Simulation summary

PtNiSi$_{2}$ in Pmc2$_{1}$, (010) slab, 11.7-Å-thick slab by r²SCAN+rVV10+SOC → work function Φ 4.80 eV
TiPdGe in P$\bar{6}$2m, (10$\bar{1}$0) slab, 7.6-Å-thick slab by DFT-PBEsol → work function Φ 4.35 eV
NiAsP in Pca2$_{1}$, (010) slab, 16.7-Å-thick slab by DFT (LDA) → work function Φ 4.81 eV
YPtCd, film, in (110) orientation,, around 8 angstroms thick, outermost cadmium swapped out for mercury by DFT-PBEsol → work function Φ 3.89 eV
PdTiMoSe$_{6}$ in Cm, 2D form, thickness 1 layer by PBE+D3(BJ) (remark: doubtful) → work function Φ 5.13 eV
Pt5NiSi3 in Amm2, (010) surface, 5.6 Å film by DFT-PBE → work function Φ 5.26 eV
CsCl-type CaCd, (110) slab, 13.3-Å-thick slab by RPBE → work function Φ 2.11 eV
TiCo$_{2}$Hg in Fm$\bar{3}$m, (110) slab, 4.3-Å-thick slab by DFT (LDA) → work function Φ 4.69 eV